First-principles data

PBE+D3(BJ) run on tetragonal Zr2AlAsTe2 (#115) finished: formation enthalpy = -0.9 eV per atom
PBE run on (010) orthorhombic InS surface (#58), slab thickness = 5.3 Å finished: WF = 4.7 eV